Computed values

[r2SCAN+rVV10] Na8PdBi7Sb2 [Cmmm]: theoretical density = 6.94 g/cm^3, E_compound − E_competing phases = 42 meV per atom, energy of cohesion = 2.41 eV per atom, electronic density of states at the Fermi level N(E_F) = 0.34 per eV per atom
[r²SCAN] Cs2ZrSCl4 [P4mm]: theoretical density = 3.13 g/cm^3, E_compound − E_competing phases = 12 meV per atom, energy of cohesion = 4.10 eV per atom
[r²SCAN] SrCu2O4 [Ibam]: theoretical density = 4.79 g/cm^3, energy of cohesion = 4.45 eV per atom
[r²SCAN] CaMgGe [P4/nmm]: theoretical density = 3.22 g/cm^3, E_compound − E_competing phases = 23 meV per atom, energy of cohesion = 3.20 eV per atom
[r²SCAN] WMo2Se4S2 [Amm2]: theoretical density = 6.02 g/cm^3, E_compound − E_competing phases = 19 meV per atom, energy of cohesion = 4.70 eV per atom
[r2SCAN+rVV10] Rb3Mg2H7 [I4/mmm]: theoretical density = 2.78 g/cm^3, E_compound − E_competing phases = 2 meV per atom, energy of cohesion = 2.23 eV per atom
[r²SCAN] YAl2C2 [P-3m1]: theoretical density = 4.33 g/cm^3, E_compound − E_competing phases = 38 meV per atom, energy of cohesion = 5.73 eV per atom, electronic density of states at the Fermi level N(E_F) = 0.19 per eV per atom
[r2SCAN+rVV10] Li2CaSn [Fm-3m]: theoretical density = 3.50 g/cm^3, E_compound − E_competing phases = -60 meV per atom, energy of cohesion = 2.82 eV per atom, electronic density of states at the Fermi level N(E_F) = 0.02 per eV per atom